Calculated properties

crystal & case & method & remark & net spin moment, q = +1 [μB] & length of the shortest bond formed by the Hf atom, with O, charge state +1 [angstrom] & intrinsic atomic orbital (IAO) partial charge of Hf in charge state +1 [e] \\
\hline
hafnium substituting for gallium near the interface of amorphous Al$_2$O$_3$ on amorphous InGa$_3$Zn$_2$O$_8$ & at a depth of 0.2 Å in amorphous InGa$_3$Zn$_2$O$_8$ from interface 1, 4-fold coordinated by O & HSE06 & one site in one model & 0.00 & 1.942 & 1.60 \\